elementary step BH2N(C(CH3)(NCH3))(CH3)* → BH2* + Me-amd* on the (0001) surface of cobalt, Me-amd: N,N'-dimethylacetamidinate by rev-vdW-DF2 (remark: not checked against measurements; a lower, chelated state may have been missed) -> reaction energy with each species adsorbed separately 0.72 eV
reaction Al(N(CH3)2)2(dmap)* → Al(N(CH3)2)(dmap)* + N(CH3)2* on Al-terminated NiAl(100), dmap: 1-dimethylamino-2-propoxide by RPBE//rev-vdW-DF2 (remark: this method puts whole depositions too far uphill) -> reaction energy with each species adsorbed separately -0.56 eV
elementary step Al(N(CH3)2)2* + RuCl2(CO)3* → Al(N(CH3)2)2Cl* + RuCl(CO)3* on RuAl(110) with mixed Al/Ru termination by optB88-vdW//rev-vdW-DF2 (remark: this method puts whole depositions too far uphill) -> reaction energy with each species adsorbed separately -1.20 eV
porous OSG (SiCOH) network of composition Si27C18O45H54 with three Si atoms for every two methyl groups, reaction Si-CH3 + CH3OH → Si-OCH3 + CH4 of one molecule with one Si-CH3 bond, attack on Si bonded to 3 O and 1 C, cleaving one typical 1.83 Å bond to C that carries 3 H and 1 Si, at 110°, 110° and 112° to that bond by rev-vdW-DF2 on r²SCAN+rVV10 geometries (remark: the same calculation in r2SCAN+rVV10 missed its lab check on reaction energies; the glass is a bond-switching model) -> final-state energy relative to the free reactant molecule and pristine glass (by-product in the gas phase, negative if exoergic) -1.10 eV